Calculated properties

amorphous ternary oxide containing indium and gallium in a mole ratio of 1 to 2, H atom (neighbours Ga at 1.53 Å (which has 4 O); nearest O at 2.72 and 2.86 Å) at an O vacancy holding two H (charge 0; as two H on metals; the missing O was bonded to 2 In and 1 Ga; nearest metals Ga at 1.9 Å, Ga at 2.7 Å, In at 2.9 Å, Ga at 3.2 Å and In at 3.3 Å) / LAK on r2SCAN geometries (remark: such values missed their lab check, which had only other elements; a learned potential made the glass) / ²H C_Q 0.083 MHz / quadrupole asymmetry parameter η 0.03
amorphous Ga-Zn oxide (Ga:Zn = 1:2), H atom (neighbours Ga at 1.66 Å (which has 3 O), Zn at 1.76 Å (3 O); nearest O at 2.64 and 2.77 Å) at an O vacancy holding one H (charge +1; as H on metal; the missing O was bonded to 1 Ga and 2 Zn; nearest metals Ga at 1.7 Å, Zn at 1.9 Å, Zn at 3.3 Å, Zn at 3.3 Å and Ga at 3.3 Å) / r²SCAN (remark: such values missed their lab check, which had only other elements; a learned potential made the glass) / ²H C_Q 0.080 MHz / quadrupole asymmetry parameter η 0.12
amorphous ternary oxide containing gallium and zinc in a mole ratio of 1 to 1, H atom (of a hydroxyl; nearest O at 0.974 and 2.05 Å; its O has Zn at 1.96 Å (which has 4 O), Ga at 2.11 Å (5 O), Zn at 2.27 Å (5 O)) at interstitial H (charge -1; as a hydroxyl; nearest metals Zn at 2.4 Å, Zn at 2.5 Å, Ga at 2.6 Å, Ga at 2.8 Å and Zn at 3.0 Å) / LAK on r2SCAN geometries (remark: such values missed their lab check, which had only other elements; a learned potential made the glass; metals trap two of the electrons; includes a lasting rearrangement of the glass) / ²H C_Q 0.268 MHz / quadrupole asymmetry parameter η 0.02
amorphous ternary oxide containing indium and gallium in a mole ratio of 2 to 1, H atom (of a hydroxyl; nearest O at 1.003 and 1.64 Å; its O has Ga at 1.89 Å (which has 4 O), In at 2.33 Å (6 O), In at 2.35 Å (6 O)) at interstitial H (charge +1; as a hydroxyl; nearest metals Ga at 2.3 Å, In at 2.4 Å, Ga at 2.6 Å, In at 3.0 Å and In at 3.4 Å) / LAK on r2SCAN geometries (remark: such values missed their lab check, which had only other elements; a learned potential made the glass) / ²H C_Q 0.187 MHz / quadrupole asymmetry parameter η 0.16